| crystal | case | functional | remark | result |
|---|---|---|---|---|
| HCO adsorbed on the Cu (111) facet | - | RPBE//rev-vdW-DF2 | the same calculation in rev-vdW-DF2 missed its lab check | formation energy relative to CH4(g), H2O(g) and H2(g) 3.07 eV |
| Cl on O's site in amorphous In-Ga oxide (In:Ga = 1:5) | at an O site originally bonded to Ga at 1.91 Å, Ga at 2.06 Å, Ga at 2.07 Å, In at 2.33 Å, Fermi level at the conduction band minimum, against ½Cl2 and ½O2 | HISS | a learned potential made the glass; not checked against measurements; one site in one model; includes a lasting rearrangement of the glass | formation energy at charge +1 2.50 eV; formation energy at charge -1 3.39 eV |
| Ta(N(CH3)2)5(NH3) adsorbed on N-terminated ε-TaN(10-11) | - | rev-vdW-DF2 | this method missed its lab check; some starts fell apart, so it may be short-lived | E_form using solid Ta and CH4, NH3 and H2 gases as references 6.49 eV |
| cyclic CCHCHCHCH adsorbed on the Rh(211) surface | - | RPBE//rev-vdW-DF2 | the same calculation in rev-vdW-DF2 missed its lab check | formation energy (reference species: CH4(g), H2(g)) 6.22 eV |